Calculated properties

compound & space group & method & net spin moment [Bohr magnetons per atom] \\
\hline
trigonal Ga$_6$V$_{10}$C & P-31m & DFT (r2SCAN) & 0.0 \\
orthorhombic barium disilicate & Cmce & DFT (r2SCAN) & 0.0 \\